First-principles data

Crystal & Case & Method & Remark & Average ICOHP of the Br-Cu bonds for added Br coordinated to 2 Cu [eV] & avg. Br-Cu bond order from ICOBI, added Br on 2 Cu \\
\hline
initially bare Cu$_2$O(111) surface at HBr coverage of 0.8 nm⁻² & 1.24 nm² slab cell & r2SCAN+rVV10 & a rebuilt layer, which a real surface needn't reach; from a provisional projection; its electronic state is in doubt & -2.21 & 0.36 \\